Calculations on the aqueous cleavage of the Si-O bond of Si(OH)3-OH by HF with acetic acid (3 further explicit waters, etchant at 1 mol/L, its parts already together, associative path) with ωB97M-V/SMD//B3LYP-D4 (remark: this method missed its lab check) yield a Gibbs free energy of the reactant complex relative to the separated reactants at 25 °C of 20.9 kJ mol⁻¹, a ΔG of TS1 for Si-F bond formation at 25 °C with respect to the separate reactants of 48.8 kJ mol⁻¹, a relative free energy ΔG of the adduct IM1 at 25 °C (separated reactants taken as zero) of 33.1 kJ mol⁻¹, a free energy of intermediate 2 (an adduct) with respect to the isolated reactants at 25 °C of 15.3 kJ mol⁻¹, a Gibbs free energy of the third intermediate (adduct) relative to the separated reactants at 25 °C of 15.2 kJ mol⁻¹ and a Gibbs free energy of TS3 (Si-O bond cleavage) relative to the separated reactants at 25 °C of 19.1 kJ mol⁻¹.